{"formula": "Y₂Ni₃Si₅", "sg": "Ibam, #72", "xc": "r2SCAN meta-GGA", "E_form [eV atom⁻¹]": -0.8}
{"formula": "Tl₃Cd₂MnF₉", "sg": "P-3m1, #164", "xc": "r²SCAN+U", "magnitude of the spin contribution to the manganese magnetic moment in the presence of SOC [μ_B]": 4.24}
{"formula": "C7H6FNO4", "sg": "C2/c", "xc": "r²SCAN + spin-orbit coupling", "SOC-induced valence-band spin splitting [meV]": 0.00, "valence-band spin-splitting coefficient α [eV Å]": 0.00, "spin splitting of the conduction band [meV]": 0.00, "spin-splitting coefficient α for conduction electrons [eV Å]": 0.00}
{"formula": "La₂MgPd₃Zn₄", "sg": "P-4m2, #115", "xc": "r2SCAN meta-GGA", "ratio of absorption cross-section to particle volume for a small sphere suspended in water at wavelengths of 400 to 700 nm [μm²/μm³]": 25, "ratio of absorption cross-section to particle volume for a small sphere suspended in water at wavelengths of 700 to 1350 nm [μm²/μm³]": 4.0}
{"formula": "Li₂CoSn₃O₈", "sg": "R-3m, #166", "xc": "r²SCAN+U", "minimum Li–O interatomic distance [Å]": 2.06, "minimum Sn–O interatomic distance [Å]": 2.07, "minimum Co–O interatomic distance [Å]": 2.13}
{"formula": "SnV₂O₆", "sg": "P-31m, #162", "xc": "r2SCAN meta-GGA", "theoretical band gap E_g [eV]": 0.0}
{"formula": "Zr₃Ru₂RhGa₃", "sg": "P-62m, #189", "xc": "r2SCAN meta-GGA", "E_form [eV atom⁻¹]": -0.7}
{"formula": "CaPtSi", "sg": "Pnma, #62", "xc": "r2SCAN meta-GGA", "elastic stiffness constant C44 [GPa]": 59.6, "elastic stiffness constant C55 [GPa]": 37.3, "elastic stiffness constant C66 [GPa]": 32.5}
{"formula": "RaSrTe₂", "sg": "R-3m, #166", "xc": "r²SCAN shifted to the HSE06 gap + spin-orbit coupling", "refractive index extrapolated to infinite wavelength": 2.31, "optical dielectric constant": 5.34, "589 nm refractive index": 2.50, "Δn (long-wavelength limit)": 0.012, "birefringence at 589 nm": 0.023, "lowest photon energy with direct absorption coefficient α_dir ≥ 1 μm⁻¹ [eV]": 2.69}
{"formula": "ScCu₂Si₃", "sg": "C2/m, #12", "xc": "r2SCAN meta-GGA", "Bader volume averaged over Sc sites [Å3]": 11.4, "Bader volume averaged over Cu sites [Å3]": 14.5, "Bader volume averaged over Si sites [Å3]": 16.3}
{"formula": "CuMgPdF₆", "sg": "P4₂nm, #102", "xc": "r2SCAN meta-GGA", "m_e* [m_0]": 4.80}
{"formula": "Rb₃MnNp₂Te₆", "sg": "C2/m, #12", "xc": "r²SCAN+rVV10", "m(Mn) [μ_B]": 4.52, "m(Np) [μ_B]": 3.68}
{"formula": "La₃Fe₂Ga₉", "sg": "Immm, #71", "xc": "r2SCAN meta-GGA", "elastic stiffness constant C11 [GPa]": 158, "elastic stiffness constant C12 [GPa]": 51.3, "elastic stiffness constant C13 [GPa]": 48.1, "elastic stiffness constant C22 [GPa]": 98.1, "elastic stiffness constant C23 [GPa]": 52.0, "elastic stiffness constant C33 [GPa]": 131}
{"formula": "V4FeRh", "sg": "P4/mmm", "xc": "r2SCAN meta-GGA", "net spin moment [Bohr magnetons per atom]": 0.2}
{"formula": "RbNaPtP₂", "sg": "Cmcm, #63", "xc": "r2SCAN meta-GGA", "m*_h,∥c [m_0]": 0.16, "hole eff. mass (b direction) [m_0]": 3.2, "hole effective mass along a [m_0]": 11}
{"formula": "RbK2LuV2O8", "sg": "P-3m1", "xc": "r2SCAN meta-GGA", "electric field gradient (EFG) V_zz at rubidium nuclei [×10²¹ V/m²]": -3.56, "(V_xx − V_yy)/V_zz at the Rb site": 0.00, "Rb NQCC (absolute value) [MHz]": 11.5, "maximum rubidium nuclear quadrupole resonance (NQR) frequency [MHz]": 5.74, "electric field gradient (EFG) V_zz at potassium nuclei [×10²¹ V/m²]": -0.34, "(V_xx − V_yy)/V_zz at the K site": 0.00}